DFT results

| Formula | Symmetry | Theory | Remark | Result |
|---|---|---|---|---|
| ScTi3 | Cmcm | r2SCAN | metallic, and in good metals electrons carry most of the heat | electronic thermal conductivity by Wiedemann Franz at 300 K 15 W/(m K); bulk over shear modulus 1.85; longitudinal sound speed 6.32 km/s; transverse sound speed 3.54 km/s; mean sound speed 3.94 km/s; Debye temperature 441 K; minimum lattice thermal conductivity 1.1 W/(m K) |
| ScTiAl6 | P4/mmm | r2SCAN | metallic, and in good metals electrons carry most of the heat | electronic thermal conductivity by Wiedemann Franz at 300 K 66 W/(m K); bulk over shear modulus 1.34; longitudinal sound speed 7.98 km/s; transverse sound speed 4.88 km/s; mean sound speed 5.39 km/s; Debye temperature 633 K; minimum lattice thermal conductivity 1.5 W/(m K) |
| Sr2Pd3Ge | R-3m | r2SCAN | metallic, and in good metals electrons carry most of the heat | electronic thermal conductivity by Wiedemann Franz at 300 K 30 W/(m K); bulk over shear modulus 3.40; longitudinal sound speed 3.90 km/s; transverse sound speed 1.79 km/s; mean sound speed 2.02 km/s; Debye temperature 220 K; minimum lattice thermal conductivity 0.56 W/(m K) |
| TaNb2Si2 | P4/mbm | r2SCAN | metallic, and in good metals electrons carry most of the heat | electronic thermal conductivity by Wiedemann Franz at 300 K 16 W/(m K); bulk over shear modulus 1.66; longitudinal sound speed 6.53 km/s; transverse sound speed 3.78 km/s; mean sound speed 4.19 km/s; Debye temperature 498 K; minimum lattice thermal conductivity 1.2 W/(m K) |
| TiNbSi2As2 | P4mm | r2SCAN | metallic, and in good metals electrons carry most of the heat | electronic thermal conductivity by Wiedemann Franz at 300 K 27 W/(m K); bulk over shear modulus 1.44; longitudinal sound speed 6.87 km/s; transverse sound speed 4.12 km/s; mean sound speed 4.56 km/s; Debye temperature 540 K; minimum lattice thermal conductivity 1.3 W/(m K) |
| Pt5CdP | P4/mmm | r2SCAN | metallic, and in good metals electrons carry most of the heat | electronic thermal conductivity by Wiedemann Franz at 300 K 47 W/(m K); bulk over shear modulus 3.30; longitudinal sound speed 4.27 km/s; transverse sound speed 1.98 km/s; mean sound speed 2.23 km/s; Debye temperature 266 K; minimum lattice thermal conductivity 0.73 W/(m K) |
| CuAu-type NbIr | - | r2SCAN | metallic, and in good metals electrons carry most of the heat | electronic thermal conductivity by Wiedemann Franz at 300 K (PBEsol + spin-orbit coupling) 43 W/(m K); bulk over shear modulus 2.53; longitudinal sound speed 5.31 km/s; transverse sound speed 2.70 km/s; mean sound speed 3.03 km/s; Debye temperature 359 K; minimum lattice thermal conductivity 0.95 W/(m K) |
| Ti2VNi | P4/mmm | r2SCAN | metallic, and in good metals electrons carry most of the heat | electronic thermal conductivity by Wiedemann Franz at 300 K (PBEsol) 23 W/(m K); bulk over shear modulus 3.21; longitudinal sound speed 5.81 km/s; transverse sound speed 2.72 km/s; mean sound speed 3.07 km/s; Debye temperature 376 K; minimum lattice thermal conductivity 1.1 W/(m K) |